Simulation summary

## NaMg(SO4)F [C2/c]
r2SCAN meta-GGA results
magnetic moment per atom: 0.00 μ_B/atom

## Zr6RuBiSe [#174]
r2SCAN meta-GGA results
ΔHf: -0.63 eV/atom

## BaAuSbF [#129]
the learned potential PET-MAD, at its own relaxed structure and not DFT's results
V0 (MLIP-relaxed structure): 23.89 Å³/atom
E_f (MLIP energies, MLIP-relaxed geometries): -1.925 eV/atom
ΔE_MLIP vs. competing phases (all phases MLIP-relaxed): 79 meV per atom

## AgPbOBr [#129]
DD-r2SCANH with spin-orbit coupling results
calculated bandgap: 2.17 eV

## ZrOsSi [Pnma]
r2SCAN meta-GGA results
ΔHf: -0.91 eV/atom

## NaLaNi3As3O [P4/nmm]
r2SCAN meta-GGA results
middle plasma frequency divided by the lowest: 15.5

## CaIrB [#198]
r2SCAN meta-GGA results
volume: 16.5 Å³/atom

## HoAgSb2 [#129]
r2SCAN+rVV10 results
volume: 23.9 Å³/atom

## InTi4N3 [#187]
r2SCAN meta-GGA results
ΔHf: -1.58 eV/atom

## Nb2MoSi2 [#127]
r2SCAN meta-GGA results
ΔHf: -0.59 eV/atom

## Rh3InPbS2 [#166]
DFT (PBEsol) results
logarithmic average phonon frequency ω_log: 14.2 meV
twice the first moment of the Eliashberg function α²F(ω): 102 meV²

## YZn4Al4P8 [P3m1]
PBEsol, quasi-harmonic to first order results
PBEsol temperature derivative of pressure at constant volume at room temperature: 1.51 MPa/K

## In5Sb [#65]
r2SCAN+rVV10 results
density: 7.28 g/cm^3
formation energy with respect to competing phases: 96 meV per atom
E_coh per atom: 2.64 eV/atom
density of states at the Fermi energy: 0.47 per eV per atom

## Pt3CuAl8 [#139]
r2SCAN meta-GGA results
transport spin polarisation Pt (negative for minority spin): 0.0 %

## SbI2Cl [Immm]
optB88-vdW results
ΔHf: -0.54 eV/atom

## Cs2Br3Cl3 [P21/m]
an optimally tuned hybrid (PBE-based, with a spin-orbit correction) results
min. direct gap minus Eg (optimally tuned hybrid DFT): 0.02 eV